DFT results

Crystal & Symmetry & experimental value & Functional & Result \\
\hline
NpSi3 & Pm-3m, no. 221 & - & DFT (r2SCAN) & density 8.24 g/cm³; energy above competing phases 113 meV/atom; cohesive energy 4.89 eV/atom; states at Fermi level 0.48 per eV per atom \\
γ-lithium metaborate & - & LiBO2 (phase not stated): density 2.18 g/cm³ (298 K, monoclinic) & DFT (r2SCAN) & density 2.90 g/cm³; energy above competing phases -25 meV/atom; cohesive energy 5.92 eV/atom \\
Ba4Zn2SiSb3 & Cm, no. 8 & - & DFT (r2SCAN) & density 5.09 g/cm³; energy above competing phases 92 meV/atom; cohesive energy 3.20 eV/atom; states at Fermi level 0.51 per eV per atom \\
CaGeCl4 & P2/c, no. 13 & - & vdW-DF-cx & density 2.68 g/cm³; energy above competing phases 25 meV/atom \\
PrZrGe & I4/mmm, no. 139 & - & r2SCAN+rVV10 & density 6.77 g/cm³; energy above competing phases 22 meV/atom; states at Fermi level 0.63 per eV per atom \\
RaPtP & P2_1/c, no. 14 & - & DFT (r2SCAN) & density 9.46 g/cm³; energy above competing phases -100 meV/atom; cohesive energy 4.64 eV/atom; states at Fermi level 0.03 per eV per atom \\
NdCuO2 & R-3m & - & DFT (r2SCAN) & density 5.78 g/cm³; energy above competing phases 37 meV/atom \\
CaTbAl4 & P-3m1 & - & BEEF-vdW & density 4.08 g/cm³; states at Fermi level 0.51 per eV per atom \\